Simulation summary

harmonic transition-state theory on RPBE//rev-vdW-DF2 gives the decomposition of surface-bound CH2CHCH to surface-bound CH2CCH and hydrogen adatom on Rh(100) a log10(kf/s⁻¹) at 200 °C of 11.2, a log10(kf/s⁻¹) at 300 °C of 11.5, a log10(kf/s⁻¹) at 400 °C of 11.8 and a base-10 logarithm of the per-site reverse rate constant in s⁻¹ at 300 °C and unit coverages of 7.7.
harmonic transition-state theory on optB88-vdW//rev-vdW-DF2 predicts that the elementary step HCHO* → CH2* + O* on Cl-covered Ru(0001) with 5.9 preadsorbed Cl atoms per nm² (simulation cell of 1.02 nm² in the surface plane) (remark: the same calculation in rev-vdW-DF2 missed its lab check on clean surfaces' barriers) has a log10(kf/s⁻¹) at 200 °C of 3.2, a log10(kf/s⁻¹) at 300 °C of 5.0, a log10(kf/s⁻¹) at 400 °C of 6.2 and a base-10 logarithm of the per-site reverse rate constant in s⁻¹ at 300 °C and unit coverages of -2.8.